DFT results

ordered Ba0.5Sr0.5ZnOSe [P3m1, no. 156], substitutional F on the O site, Wyckoff 1c, x = 2/3, y = 1/3, z = 0.45 | DD-RSH-CAM (remark: further charges may be stable) | trap level Et − Ev (+/−): 3.89 eV | trap depth Ec − Et (+/−): 0.13 eV
DyBi2O4I [P4/mmm, no. 123], substitutional Zr on the Dy site | r²SCAN with HSE06 band edges (remark: 4f levels left out) | trap level Et − Ev (+/0): 2.17 eV | donor ionization energy (+/0): 0.00 eV